DFT results

| crystal | space group | system | method | remark | ΔH_f [eV per atom] |
|---|---|---|---|---|---|
| trigonal Ni4SeTe3 | #164 | ordered P-3m1 structure with 25% unlike-atom pairs | PBE | - | -0.2 |
| tetragonal Al2LaLuO6 | #121 | - | TPSS | doubtful: it includes the strain energy of another functional's geometry | -3.4 |
| Hg6SeTe5 | Cmmm | - | LDA | doubtful: it includes the strain energy of another functional's geometry | -0.1 |
| trigonal Mo2SeTe7W2 | #156 | - | PBE | doubtful: it includes the strain energy of another functional's geometry | -0.2 |
| trigonal C3Ge2Pb4Sn | #156 | - | PET-MAD-S 1.6 (machine-learned potential) | - | 1.0 |
| trigonal CPbSiSn | #156 | - | PBE | doubtful: it includes the strain energy of another functional's geometry | 0.4 |
| monoclinic Re2S7SeSn2 | #6 | - | r2SCAN+rVV10 | doubtful: it includes the strain energy of another functional's geometry | -0.3 |
| In4TeSeS2 | P3m1 | - | r2SCAN+D3(BJ)+SOC | - | -0.6 |
| monoclinic O6Si2Ti | #5 | - | LDA | doubtful: it includes the strain energy of another functional's geometry | -3.2 |
| tetragonal Al7InN8 | #123 | - | PBEsol | - | -1.1 |
| Mn2PF | Pm | - | PBE | - | -0.8 |
| hexagonal C3Ga3In | #187 | - | PW91 | doubtful: it includes the strain energy of another functional's geometry | 0.7 |
| monoclinic Ge7Si4Sn | #8 | - | revPBE | doubtful: it includes the strain energy of another functional's geometry | 0.1 |
| tetragonal F6LiMnV | #102 | - | r2SCAN | - | -3.1 |
| PbAl2TiO6 | R32 | - | PBEsol | doubtful: it includes the strain energy of another functional's geometry | -2.5 |
| orthorhombic Al3As2P | #44 | - | SevenNet-0 (machine-learned potential) | - | -0.5 |
| rhombohedral Al3FeLu2 | #166 | - | LDA | doubtful: it includes the strain energy of another functional's geometry | -0.4 |
| orthorhombic HfSe8Zr3 | #25 | - | PBE | - | -1.1 |
| Ag6STeCl2 | C2 | - | PET-OMat-S (machine-learned potential) | - | -0.3 |
| orthorhombic TaTi | #65 | - | PBEsol | - | 0.1 |
| Co2NCl | P3m1 | - | PBE | doubtful | 0.1 |
| rhombohedral MoO6TaV2 | #146 | - | PBEsol | doubtful: it includes the strain energy of another functional's geometry | -2.4 |
| trigonal Mg2Se3TeZn2 | #156 | - | PBE | - | -0.8 |
| rhombohedral Pb3Si3Sn2 | #160 | - | PET-OMAD-S (machine-learned potential) | - | 0.3 |